* AlSi2C2N (space group P3m1): r²SCAN+rVV10 shear modulus 170 GPa, Young's modulus 407 GPa
* HfNbO3N (space group P21): DFT-r2SCAN shear modulus 110 GPa, Young's modulus 282 GPa
* NaMo2O4 (space group P-1): r²SCAN+U shear modulus 40 GPa, Young's modulus 100 GPa
* CaPd (space group Cmcm): DFT-PBEsol shear modulus 23 GPa, Young's modulus 59 GPa
* SiO2 (silica) (space group Ia-3d): DFT-PBEsol shear modulus 34 GPa, Young's modulus 90 GPa; vs measured: SiO2 (amorphous, fused quartz): Young's modulus 73 GPa; SiO2 (amorphous, fused silica): shear modulus 31.2 GPa (listed as c44 of the isotropic solid)
* InGa3As4 (space group P-43m): r²SCAN+rVV10 shear modulus 41 GPa, Young's modulus 103 GPa
* TcAlGe (space group P4/mmm): DFT-r2SCAN shear modulus 145 GPa, Young's modulus 346 GPa
* LaFe6Pd2TlSb24 (space group P2): DFT-PBEsol shear modulus 61 GPa, Young's modulus 151 GPa